Compound & Space group & Case & Method & Remark & Result \\
\hline
reaction Ru(cymene)(chd)* → Ru(cyclo[C(C(CH3)2)CHCHC(CH3)CHCH])(chd)* + H* on Ru(0001) precovered with 3.8 NH per nm² & - & 1.59 nm² cell, chd: 1,3-cyclohexadiene, cymene: p-cymene & r²SCAN+rVV10//rev-vdW-DF2 & the same calculation in rev-vdW-DF2 missed its lab check on clean surfaces' barriers; the barrier may be too high, as the path starts above the reactants' lowest state; any barrier to entering the layer is left out & E_TS − E(gas-phase reactant) -0.96 eV \\
gaseous GaH2(SiMe3)⁻ & - & doublet, anion of: dihydrido(trimethylsilyl)gallium & ωB97X-D3(BJ) & - & zero-point energy 3.337 eV \\
rearranged form of bare β-Si3N4(0001), after replacing 2 N by 3 O at 1.3 places per nm² & - & 1.50 nm² cell & r²SCAN+rVV10 & a rebuilt layer, which a real surface needn't reach & mean net atomic charge (Bader) before modification, surface Si that gains 1 added O neighbors 3.12 e; final-state mean Bader charge of surface silicon bonded to 1 added O 3.23 e; starting mean length of the surviving Si–N back bonds at surface Si to which 1 added O will be bonded 1.750 Å; mean Si–N back-bond length after modification, intact back bonds of surface Si bonded to 1 added O 1.734 Å \\
bare W(110) & - & reaction HfI4 → HfI3* + I* at a full inhibitor layer of acetic acid (bound by AcOH → C2H3O2* + ½ H2; 7.4 per nm²), 1.48 nm² cell, gas at 10 Pa & transition-state theory on r²SCAN+rVV10 & not checked against measurements; from a constrained structure, not a true saddle; with estimated vibrations & Arrhenius activation energy of the surface reaction starting from the adsorbed state at 250 °C 4.06 eV; log10 of the prefactor of the reaction from the adsorbed state in s⁻¹ at 250 °C 12.1; log10 of the first-order rate constant for reaction of the adsorbed species, in s⁻¹, at 250 °C -27.0; log10 of the reaction probability per impingement at T = 250 °C -41.0 \\
free-standing Hf0.5Zr0.5O2 slab (parent phase: polar orthorhombic Pca21, orientation: (011), cation layers: 8) & - & polar axis c, Hf and Zr in alternate planes, with 1 × (O replaced by 2 F) on each face per 37 Å² cell, faces named by its polarization as cut & one-shot HSE06 on r²SCAN+rVV10 orbitals and geometries & not checked against measurements; the film left that phase as it relaxed, and what it became depends on the search; the k-mesh can miss a band edge & IE (positive polar face) 8.54 eV; ionisation energy at the polarisation's negative face 8.59 eV; EA of the positively polarized surface 3.03 eV; EA (negative polar face) 3.08 eV; calculated E_gap (counting any surface states) 5.5 eV \\
[AlMe2(OiPr)]2 adsorbed on hydroxylated α-Al2O3(0001), with 15.3 bridging OH per nm² & - & coverage 0.73 per nm², intact & r²SCAN+rVV10 & not checked against measurements & adsorption energy, negative when adsorption is favourable -0.91 eV \\
amorphous In-Ga mixed oxide with a molar In-to-Ga ratio of 1:5 & - & O atom (bonded to 3 Ga; 2.77 Å from the defect) at an O vacancy (charge 0; the missing O was bonded to 3 Ga; nearest metals Ga at 1.4 Å, Ga at 1.5 Å, Ga at 2.3 Å, Ga at 2.7 Å and Ga at 3.4 Å) & DFT (r2SCAN) & not checked against measurements; a learned potential made the glass; includes a lasting rearrangement of the glass; with the core hole its sign may differ & initial-state ΔBE(O 1s) vs. the O mean in the defect-free film 0.11 eV; change in the atom's initial-state O 1s binding energy on introducing the defect 0.37 eV \\
CF3COOH adsorbed on the fluorinated m-HfO2(-111) surface with a surface F density of 18.3 nm⁻² & - & coverage 0.76 per nm², intact & r²SCAN+rVV10 & the surface is metastable, as it has a lower form; a bond of the surface opens & distortion energy of the surface on adsorption 0.65 eV; adsorbate distortion energy 0.16 eV; interaction energy (E_int) of the distorted fragments, adsorbate and surface -2.05 eV; nonlocal dispersion component of E_ads -0.34 eV \\
Pb2Rh & I4/mcm, no. 140 & r2SCAN structure & DFT (PBEsol) & - & Sharvin conductance per unit area through the (001) plane 0.428 ×10¹⁵ S/m²; Sharvin conductance per unit area through the (100) plane 0.525 ×10¹⁵ S/m²; Sharvin conductance per unit area through the (110) plane 0.521 ×10¹⁵ S/m²; Sharvin conductance per unit area through the (101) plane 0.474 ×10¹⁵ S/m²; Sharvin conductance per unit area through the (111) plane 0.479 ×10¹⁵ S/m² \\
amorphous InGaZnO4 with 6.9 OH per nm² & - & C atom (bonded to 3 H and Si; one of 2 alike) of intact adsorbed SiMe2(NMe2)2, coverage 0.86 per nm² & PBEsol ΔSCF on r²SCAN+rVV10 geometries & its lab check passed, but had no case like this; one small patch, and a learned potential made the glass; the surface is metastable, as it has a lower form; a bond of the surface opens & C 1s binding energy (referenced to the vacuum level of the adsorbate-free surface, calibrated to one measured line) 289.11 eV \\
hydrogen-terminated 4H-SiC(0001) surface with one H bonded to each topmost Si & - & Mo(CO)6 adsorbed, 0.98 nm² cell & r²SCAN+rVV10 & on the hexagonally stacked one of this polytype's two terraces & shortest adsorbate–surface O–H distance (O of the adsorbate, H of the surface) 2.80 Å; Bader net charge of the adsorbate -0.03 e \\
zinc-blende SiGe & F-43m & Se on Si's site, an ordered alloy, net spin 0 μB at charge +2 and 1 μB at charge +1 & hybrid DFT (HSE06) & such energies were too low in their lab check & vertical PL energy, conduction band electron captured by the defect at q = +2 0.63 eV; vertical absorption energy for exciting an electron from the defect at charge +1 to the conduction band 0.70 eV; vertical transition energy for radiative hole capture, initial charge state +1 0.40 eV; vertical absorption energy for exciting a valence band electron to the defect at charge +2 0.46 eV \\
the reaction SiHN(CH3)2* → SiN(CH3)2* + H* on Si-terminated Mo5Si3(110) & - & - & optB88-vdW//rev-vdW-DF2 & the same calculation in rev-vdW-DF2 missed its lab check & activation energy from the adsorbed reactant 0.47 eV \\
amorphous mixed oxide of indium, gallium and zinc in the atomic proportions 2:1:2 & - & Ga atom (bonded to 5 O at 1.81 to 2.13 Å), defect-free, quenched sample 2 & DFT (r2SCAN) & such values missed their lab check; a learned potential made the glass & C_Q(⁷¹Ga) 24.0 MHz; EFG asymmetry parameter η 0.88 \\
bare TiSi2 (C54) (001) & - & reaction BuPO3H2 → O2P(OH)Bu* + H* (by O-H scission; BuPO3H2 = butylphosphonic acid), 1.57 nm² cell, gas at 10 Pa & transition-state theory on optB88-vdW//r²SCAN+rVV10 & r2SCAN+rVV10 missed its lab check on sticking probabilities; the slab has a lower form & Arrhenius activation energy of the surface reaction starting from the adsorbed state at 250 °C 0.38 eV; log10 of the first-order rate constant for reaction of the adsorbed species, in s⁻¹, at 250 °C 10.1; log10 of the reaction probability per impingement at T = 250 °C 0.0 \\
single Ga atom on S-deficient freestanding monolayer 1H-WS2, one S atom removed from the top surface & - & - & HSE06+rVV10 on r²SCAN+rVV10 geometries & the same calculation in r2SCAN+rVV10 missed its lab check & binding energy at the most stable site, relative to the free atom (positive = bound) 2.45 eV; transition-state energy for penetration relative to the free atom 3.30 eV; energy of the most strongly bound site measured from the adatom state on the pristine sheet -1.45 eV; relative energy of the pass-through transition state (zero: adatom on pristine sheet) 4.30 eV \\
gaseous ScCl2⁻ & - & singlet, anion of: scandium dichloride & ωB97X-D3(BJ) & - & net Hirshfeld charge on the Sc atom -0.15 e; Hirshfeld (stockholder) charge of each Cl atom -0.42 e \\
an SnS-type monolayer of GeSe & - & at -2% strain along the armchair axis with the other axis held, uniform polarization reversal at fixed lattice, s is the path length over all atoms & r²SCAN+rVV10 & not checked against measurements & metal off-centering along the armchair direction at s = 0.15 Å 0.47 Å; metal off-centering along the armchair direction at s = 0.37 Å 0.32 Å; metal off-centering along the armchair direction at s = 0.56 Å 0.18 Å; metal off-centering along the armchair direction at s = 0.82 Å 0.02 Å; metal off-centering along the armchair direction at s = 0.99 Å 0.00 Å \\
ordered Sc0.125Al0.875N & Cm, no. 8 & Si_N defect, an ordered alloy, on the 2a site with 4 Al neighbours at a mean 1.94 Å, in the growth that favours it most, with chemical potentials relative to the elements of 0 eV for Si and -2.61 eV for N & r²SCAN with HSE06 band edges & the host itself is unstable; the chemical potentials are unsure; an unsure finite-size correction; not checked against measurements & E_form at the VBM (q = +7) -3.75 eV; E_form at the VBM (q = +6) -3.66 eV; E_form at the VBM (q = +4) -2.17 eV; E_form at the VBM (q = +3) -0.68 eV \\
amorphous In-Ga-Zn oxide (In:Ga:Zn = 2:3:1) & - & Ga atom (neighbours O at 1.87, 1.90, 1.93 and 1.97 Å; H at 1.69 Å; nearest metal Ga at 2.91 Å; 1.69 Å from the defect) at an O vacancy holding one H (charge +1; as H on metal; the missing O was bonded to 1 In and 2 Ga; nearest metals Ga at 2.0 Å, In at 2.0 Å, Ga at 2.4 Å, Ga at 3.5 Å and Zn at 3.5 Å) & HSE06 ΔSCF on r²SCAN geometries & not checked against measurements; a learned potential made the glass; without the cell's charged background, about 0.2 eV higher per unit of positive charge & Ga 2p core-level shift (CLS) from the mean Ga binding energy in the pristine film -0.22 eV \\
TiO2:Mg (rutile, 1 Mg_Ti + 1 V_O in 8 f.u.) & - & lowest arrangement found, (101) film clamped to the lattice of RuO2, space group P1, the ideal rutile cell's axes, single domain at 0 K and fixed strain & DFT (LDA) & the same calculation in r2SCAN+rVV10 missed its lab check; for one orientation of the dopants; undoped rutile TiO2 comes out much too soft & directionally averaged static relative permittivity ε_r 63.2; static dielectric constant ε_s normal to the film plane 70.3; static κ along the a axis 60.2; static dielectric constant along b 54.0; static permittivity ε_c 75.3 \\
single Ne atom on freestanding 1L h-BN with one V_N defect & - & the relaxed defect's two sides differ, and one is called the upper & HSE06-D3(BJ) on r²SCAN+rVV10 geometries & r2SCAN+rVV10 missed its lab check on the few such cases measured & adsorption energy (in its physisorption well on the upper side, negative if bound) -0.032 eV \\
CTa2 & P-3m1, no. 164 & vacancy-mediated cobalt diffusion, on Ta's site, paired with a vacancy of Ta & RPBE on r²SCAN geometries & not checked against measurements & vacancy–solute binding energy, positive for attraction 0.74 eV \\
2H-Se2W & P6_3/mmc, no. 194 & Bi_W defect, in the growth that favours it most, with chemical potentials relative to the elements of -1.09 eV for Bi and -1.83 eV for W & r²SCAN+rVV10 with HSE06 band edges & a lower state may be missing; not checked against measurements & E_form at the VBM (q = 0) 4.25 eV; E_form at the VBM (q = -1) 4.79 eV; defect formation energy with E_F halfway between the VBM and CBM 4.04 eV \\
SiCl2CH2CHCH2 on Si-terminated RhSi(011) (MnP prototype, axes b < a < c) & - & - & RPBE//rev-vdW-DF2 & the same calculation in rev-vdW-DF2 missed its lab check; some starts fell apart, so it may be short-lived & formation energy ΔE_f with respect to gaseous CH4, SiH4, HCl and H2 1.47 eV \\
Si(100)-(2×1), with one H on each dimer atom & - & etch step (*Si)2(*SiH)SiH + H2O(g) + NH3(g) → (*Si)2(*SiH)Si(OH) + H2(g) + NH3(g) (H2O replacing H, with NH3 as the proton's relay), 1.18 nm² cell & r²SCAN+rVV10 & - & product-state length of the new Si-O bond 1.66 Å \\
amorphous mixed oxide of indium, gallium and zinc in the atomic proportions 10:1:1 & - & O atom (bonded to 3 In and 1 Zn; 3.98 Å from the defect) at an O vacancy holding two H (charge 0; as two H on metals; the missing O was bonded to 3 In and 1 Zn; nearest metals In at 2.1 Å, In at 2.2 Å, Zn at 2.3 Å, In at 3.1 Å and In at 3.2 Å) & DFT (r2SCAN) & such values missed their lab check; a learned potential made the glass; the sign means little, as η is near 1 & ¹⁷O quadrupole coupling C_Q (eQV_zz/h) -1.44 MHz; EFG asymmetry parameter η 0.90 \\
outward hopping of atomic H at the Cu(110) facet & - & 1.8 H atoms/nm², from its most stable site 2.15 to 4.3 Å deep to that up to 2.15 Å deep & r²SCAN+rVV10 on rescaled rev-vdW-DF2 geometries & - & overall electronic energy barrier (w/o ZPVE) 0.37 eV \\
Re & P6_3/mmc, no. 194 & vacancy-mediated ruthenium diffusion, on Re's site, paired with a vacancy of Re & DFT (r2SCAN) & - & net Bader charge of the Ru atom in the transition state -0.21 e; Ru magnetic moment at the saddle point 0.0 μB; defect relaxation volume in the saddle-point configuration -3.5 Å3; minimum Ru-Re distance at the transition state 2.54 Å \\
cleavage of the Ge–Si bond by HCl in water for the Ge(SiH3)(OH)2-SiH3 cluster model of SiGe & - & 3 further explicit waters, etchant at 1 mol/L, its parts already together, direct path with no adduct & PBE0-D3(BJ)/SMD//B3LYP-D4 & this method missed its lab check; ωB97M-V's barriers for Ge and SiGe are far above those from measured etch rates & overall free-energy barrier ΔG‡ (25 °C, largest climb from the reactants or any earlier minimum, even an off-pathway one) 142.0 kJ mol⁻¹; log10 of the Eyring rate constant per bond (s⁻¹) at 25 °C and 1 M preassociated etchant -12.1 \\
gaseous Sc(NH2)3 & - & name: triamidoscandium & binary-encounter-Bethe (BEB) theory on Hartree-Fock orbitals with an ωB97M-V threshold & not checked against measurements; Hartree-Fock's electronic state may differ from DFT's & 70 eV total electron ionisation (EI) cross-section 11.6 Å²; 100 eV total electron ionisation (EI) cross-section 11.4 Å²; 200 eV total electron ionisation (EI) cross-section 9.18 Å²; 500 eV total electron ionisation (EI) cross-section 5.47 Å²; 1000 eV total electron ionisation (EI) cross-section 3.33 Å² \\
gas-phase reaction MoCpEt(CO)3 + H2 → MoCpH(CO)3 + C2H6 & - & - & transition-state theory on ωB97M-V//PBE0-D3(BJ) & not checked against measurements; oxidative addition wasn't searched & log10(k′/s⁻¹), with k′ the pseudo-first-order rate constant at 100 Pa co-reactant and 200 °C -17.3; log10(k′/s⁻¹), with k′ the pseudo-first-order rate constant at 100 Pa co-reactant and 300 °C -13.4; log10(k′/s⁻¹), with k′ the pseudo-first-order rate constant at 100 Pa co-reactant and 400 °C -10.8 \\